Computed values

formula  case  theory  remark  result
NHNH* dissociation to 2 NH* on Cu(111)  -  rev-vdW-DF2  this method missed its lab check  transition-state energy relative to the adsorbed reactant 0.71 eV; E$_{TS}$ − E(gas-phase reactant) -0.25 eV
self-trapped holes (a peroxide at charge +2) in amorphous In-Zn oxide (In:Zn = 2:1)  on atoms within a few Å of an O site at the top of the valence band, originally bonded to Zn at 1.89 Å, Zn at 1.90 Å, Zn at 1.94 Å, Zn at 2.02 Å, Fermi level at the conduction band minimum, against the perfect film  DFT-r2SCAN  a learned potential made the glass; not checked against measurements, and a related check on crystals missed; a single hole may be bound too weakly; one site in one model; includes a lasting rearrangement of the glass; a lower form of another sort isn't counted; the holes would rather be in the valence band  formation energy of the defect in the +1 charge state 1.37 eV
orthorhombic HfO$_{2}$(100) film on an amorphous SiO$_{2}$ substrate  Hf atom (bonded to 6 O at 2.00 to 2.21 Å; 1.2 Å into the orthorhombic HfO2 from the interface) in a stack  r²SCAN ΔSCF on HSE06 geometries  atoms' shifts narrowly missed their lab check; one small model of the interface; the frozen core made Hf's shifts 21% too large in test molecules  Hf 4f BE shift (vs. mean line inside orthorhombic HfO$_{2}$) -0.20 eV
Si(100)-(2×1) slab with one OH at the same end of every dimer in a row and one H at the opposite end  surface Si atom (bonded to O and 2 Si, and to O of the adsorbate; 1.4 Å below the adsorbate-free surface's top heavy atom) beside reacted EtCOOH (inserted into a surface Si-Si bond), surface concentration Γ = 0.85 nm⁻²  r²SCAN ΔSCF on r²SCAN+rVV10 geometries  other products may be lower  BE(Si 2p3/2) relative to E$_{vac}$ of the surface prior to adsorption (single-line experimental calibration) 105.28 eV; Si 2p3/2 relative binding energy (substrate line set to zero) 1.71 eV; Si 2p3/2 XPS shift due to initial-state effects, measured from the substrate's own peak 0.96 eV; core-hole screening contribution to the Si 2p3/2 BE shift relative to the substrate signal 0.75 eV